Calculated properties

1. bare GaAs(110) surface, surface Ga atom (bonded to 3 As, and to Co of the adsorbate; 0.3 Å below the adsorbate-free surface's top heavy atom) beside intact adsorbed CoCp(CO)2, adsorbed at a surface density of 0.74 × 10¹⁴ per cm²: r2SCAN ΔSCF on r2SCAN+rVV10 geometries (remark: its lab check passed, but had no case like this) XPS chemical shift of Ga 2p3/2 from the substrate component 0.09 eV, Ga 2p3/2 BE shift from the substrate line (initial-state part only) -0.05 eV, final-state contribution to the Ga 2p3/2 core-level shift relative to the substrate peak 0.14 eV
2. bare (010) β-Ga₂O₃, surface Ga atom (bonded to 3 O, and to Cl of the adsorbate; level with the adsorbate-free surface's top heavy atom) beside reacted BCl3 (split into BCl2 (on Ga and O) and Cl (on Ga)), adsorbed at a surface density of 0.73 × 10¹⁴ per cm²: PBEsol ΔSCF on r2SCAN+rVV10 geometries (remark: its lab check passed, but had no case like this; the surface is metastable, as it has a lower form; other products may be lower) XPS chemical shift of Ga 2p3/2 from the substrate component 1.05 eV
3. bare GaN(10-10) surface, surface Ga atom (bonded to 3 N, and to Mo of the adsorbate; level with the adsorbate-free surface's top heavy atom) beside intact adsorbed Mo(CO)6, adsorbed at a surface density of 1.01 × 10¹⁴ per cm²: HSE06 ΔSCF on r2SCAN+rVV10 geometries (remark: its lab check passed, but had no case like this) XPS chemical shift of Ga 2p3/2 from the substrate component 1.05 eV